{"compound": "tetragonal As1 I1 Zn2", "space_group": "I-42d, tetragonal", "method": "vdW-DF-C09", "mean atomic volume [Å³ per atom]": 27.6}
{"compound": "orthorhombic Cu1 Ir1 Rh1 Ti1", "space_group": "Pmmm, orthorhombic", "method": "r2SCAN+D3(BJ)", "mean atomic volume [Å³ per atom]": 13.4}
{"compound": "hexagonal Ag1 Cu1 Ga2 O4", "space_group": "P-6m2, hexagonal", "system": "external pressure of 1.5 GPa", "method": "HSE06 hybrid DFT", "mean atomic volume [Å³ per atom]": 11.4}
{"compound": "orthorhombic Ag3 Au1 La2", "space_group": "Pmm2, orthorhombic", "method": "HSE03", "computed energy gap [eV]": 0.00}